Computed values

Yb$_3$Ag$_2$HgGe$_3$ in Imm2 by MS-PBEl -> average DOS within approximately ±0.4 eV of the Fermi level 0.480 states/eV per atom
BaLa$_5$Te$_8$ in I$\bar{4}$ by r2SCAN+D4 -> average DOS within approximately ±0.4 eV of the Fermi level 0.706 states/eV per atom
ordered Cd$_{0.5}$Hg$_{0.5}$Se in R$\bar{3}$m by r2SCAN -> average DOS within approximately ±0.4 eV of the Fermi level 0.377 states/eV per atom, E − E(P4/mmm ordering) 17.36 meV atom⁻¹
Co$_6$NiTa$_2$Si$_2$ in P3m1 by BEEF-vdW -> average DOS within approximately ±0.4 eV of the Fermi level 0.968 states/eV per atom
SnAg$_3$Au$_3$In$_5$ in P3m1 by PBEsol (remark: doubtful) -> average DOS within approximately ±0.4 eV of the Fermi level 0.407 states/eV per atom
Ge10SiC in Cm, at 2 GPa by LDA -> average DOS within approximately ±0.4 eV of the Fermi level 0.092 states/eV per atom
TaSn$_3$SSe$_7$ in P3m1, -0.5% biaxial strain parallel to (0001) by HSE06+D3(BJ) -> average DOS within approximately ±0.4 eV of the Fermi level 0.155 states/eV per atom, energy relative to the unstrained structure 0.586 meV atom⁻¹, direction-averaged in-plane stress σ$_{ip}$ (positive for tension) -0.804 GPa
C$_{10}$H$_8$Cl$_2$AgI$_2$N$_2$ in P$\bar{1}$ by EV93 (remark: doubtful: a missing or small moment may come from starting with too little spin, or none) -> average DOS within approximately ±0.4 eV of the Fermi level 0.110 states/eV per atom
MnAl$_2$Ga in P6$_3$/mmc, spin spiral, turn angle 90° by WC -> average DOS within approximately ±0.4 eV of the Fermi level 0.728 states/eV per atom, largest local spin magnetic moment μ$_{spin}$ 1.278 μ_B
Ca$_4$Co$_3$Ir$_3$Pb$_2$ in R$\bar{3}$m by r2SCAN -> average DOS within approximately ±0.4 eV of the Fermi level 0.715 states/eV per atom, spin polarisation of the electronic states near the Fermi level -22.79 %, largest local spin magnetic moment μ$_{spin}$ 1.832 μ_B
Mo$_3$InO$_9$ in P6mm, uniaxial strain ε = +2.4% along [0001] by r2SCAN -> average DOS within approximately ±0.4 eV of the Fermi level 0.200 states/eV per atom, spin polarisation of the electronic states near the Fermi level 70.69 %, largest local spin magnetic moment μ$_{spin}$ 0.324 μ_B, energy relative to the unstrained structure 1.365 meV atom⁻¹, σ$_{uniaxial}$ (tensile > 0) 1.487 GPa
Nb2Sn3SSe9 in P3m1, +3% biaxial strain in the (0001) plane by r2SCAN -> average DOS within approximately ±0.4 eV of the Fermi level 0.332 states/eV per atom
Ru$_2$Co$_3$PtAl$_6$ in P4/mmm by MN15-L -> average DOS within approximately ±0.4 eV of the Fermi level 0.422 states/eV per atom, spin polarisation of the electronic states near the Fermi level 6.46 %, largest local spin magnetic moment μ$_{spin}$ 0.682 μ_B
NiRuAl$_3$ in Cmmm by r2SCAN+rVV10 -> average DOS within approximately ±0.4 eV of the Fermi level 0.436 states/eV per atom
ScTaPd6 in Amm2 by PBEsol -> average DOS within approximately ±0.4 eV of the Fermi level 0.513 states/eV per atom, E − E(P4/mmm ordering) -0.900 meV atom⁻¹
AgRu$_2$Al$_3$In in Amm2 by r2SCAN -> average DOS within approximately ±0.4 eV of the Fermi level 0.369 states/eV per atom
V$_2$Ni$_{12}$Si$_7$ in P$\bar{3}$, fixed Hf$_2$Ni$_{12}$Si$_7$ cell by HSE06 -> average DOS within approximately ±0.4 eV of the Fermi level 0.257 states/eV per atom, spin polarisation of the electronic states near the Fermi level -41.79 %, largest local spin magnetic moment μ$_{spin}$ 2.468 μ_B
Ta$_6$Pt$_7$ in R$\bar{3}$m by HSEsol -> average DOS within approximately ±0.4 eV of the Fermi level 0.593 states/eV per atom
TaW$_3$S$_7$Te in P3m1 by HSE06+D3(BJ) -> average DOS within approximately ±0.4 eV of the Fermi level 0.162 states/eV per atom
NbTi$_2$SnS$_8$ in P3m1 by rVV10 -> average DOS within approximately ±0.4 eV of the Fermi level 0.352 states/eV per atom, isotropic shear modulus μ (Hill approximation) 21.05 GPa, Young's modulus E in the Hill approximation 53.94 GPa, elastic stiffness c11 133.8 GPa, elastic stiffness c12 32.81 GPa, elastic stiffness c13 13.16 GPa
Ti6Co4Si3Ge3 in Amm2 by r2SCAN+rVV10 -> average DOS within approximately ±0.4 eV of the Fermi level 0.752 states/eV per atom
Ta$_2$HfGe$_3$C$_6$ in P3m1 by LDA -> average DOS within approximately ±0.4 eV of the Fermi level 0.307 states/eV per atom
ZrTaMo$_2$S$_8$ in Pmm2, +2% biaxial strain parallel to (010) by rev-vdW-DF2 -> average DOS within approximately ±0.4 eV of the Fermi level 0.546 states/eV per atom, energy relative to the unstrained structure 9.890 meV atom⁻¹, direction-averaged in-plane stress σ$_{ip}$ (positive for tension) 4.193 GPa
Zr3TiSb2As2 in P-6m2, P3m1 order with 15% unlike pairs by PBEsol (remark: doubtful: a label or description may not fit the structure that was computed) -> average DOS within approximately ±0.4 eV of the Fermi level 0.366 states/eV per atom, energy difference ΔE with respect to the P3m1 arrangement having 20% dissimilar-atom pairs 0.995 meV atom⁻¹
Os2Au5Si in Pbam by LDA -> average DOS within approximately ±0.4 eV of the Fermi level 0.608 states/eV per atom
ordered Ga$_{2.5}$Al$_{0.5}$NAs$_2$ in Cm, uniaxial strain ε = +3% along [001] by r2SCAN -> average DOS within approximately ±0.4 eV of the Fermi level 0.026 states/eV per atom, energy relative to the unstrained structure 7.306 meV atom⁻¹, σ$_{uniaxial}$ (tensile > 0) 4.133 GPa
Ti$_2$Ru$_2$CoCuAl$_2$ in P$\bar{4}$m2, ordered P$\bar{4}$m2 structure with 67% unlike-atom pairs by r2SCAN+rVV10 -> average DOS within approximately ±0.4 eV of the Fermi level 0.353 states/eV per atom, energy difference ΔE with respect to the P$\bar{4}$m2 arrangement having 100% dissimilar-atom pairs -22.55 meV atom⁻¹
Nb12As3P in Fm-3, on the lattice of V12As3P by SG4 (remark: doubtful: the average over energy may be far from the value at the Fermi level itself, and can even change the other way) -> average DOS within approximately ±0.4 eV of the Fermi level 0.514 states/eV per atom
Ni$_2$SiS$_4$ in Fd$\bar{3}$m by PBEsol -> average DOS within approximately ±0.4 eV of the Fermi level 0.686 states/eV per atom
TaZr$_2$Ru$_4$Ge$_2$Si$_2$ in Immm by BLYP -> average DOS within approximately ±0.4 eV of the Fermi level 0.569 states/eV per atom
Fe$_{12}$GaGe$_3$ in Imm2, antiferromagnetic order between adjacent (010) planes by r2SCAN -> average DOS within approximately ±0.4 eV of the Fermi level 0.780 states/eV per atom, spin polarisation of the electronic states near the Fermi level 0.97 %, largest local spin magnetic moment μ$_{spin}$ 2.345 μ_B
Ga2Sb4N3P3 in P3m1 by PBEsol -> average DOS within approximately ±0.4 eV of the Fermi level 0.360 states/eV per atom